Simulation summary

formula	space group	system	theory	remark	calculated energy gap [eV]
SrScAgTe3	P21/m	(010) surface, 8.5 Å film	HISS+SOC	-	2.25
intermetallic Ti₃Pt₅	P4/mmm, #123	(110) facet, 7.0 Å slab	HSE06	-	0.00
intermetallic MoRhPt	I4mm, #107	(110) facet, 7.7 Å slab	HSE06	-	0.00
ruthenium chromium oxide (RuCrO₄)	Cmmm, #65	(010) facet, 9.6 Å slab	mBEEF	doubtful	0.00
ordered SbSe₁.₅S₀.₅	Cm, #8	-	r²SCAN+D3(BJ)	-	1.05
barium gold arsenide (BaAu₄As₂)	C2/m, #12	-	HSE06	-	0.00
ordered Mg₀.₂Hg₀.₈Te	R3m, #160	(010) facet, 4.6 Å slab	HSE06	-	2.19
intermetallic Fe₄Pt₂Pd₂Ni	C2/m, #12	(100) facet, 5.4 Å slab	HSE06	-	0.00